Calculated properties

Q: What does r²SCAN with semicore states give for an O atom (bonded to 3 Ga at 1.89 to 1.92 Å) in InGaZnO4 (amorphous, low density, 4.75 g/cm³) (defect-free, melt-quenched sample 8) (remark: such values missed their lab check; a learned potential made the glass)?
A: The quadrupole coupling C_Q of ¹⁷O is 6.30 MHz.